{"compound": "the gas-phase reaction Si(OiPr)4 + H2S → Si(OiPr)3(SH) + iPrOH", "method": "ωB97M(2)//PBE0-D3(BJ)", "remark": "not checked against measurements; the barrier from the reactants' complex may be much higher", "single-step enthalpy barrier at 298 K from separated reactants [kJ/mol]": 126.1}
{"compound": "gas-phase abstraction Ta((CH3)3CN)(N(CH3)2)3 + H → Ta((CH3)3CN)(CH3NCH2)(N(CH3)2)2 + H2", "method": "r²SCAN-D4//ωB97X-D3(BJ)", "remark": "the same calculation in ωB97M-V missed its lab check on activation energies", "doublet TS enthalpy relative to isolated reactants (T = 298 K) [kJ/mol]": -17.5}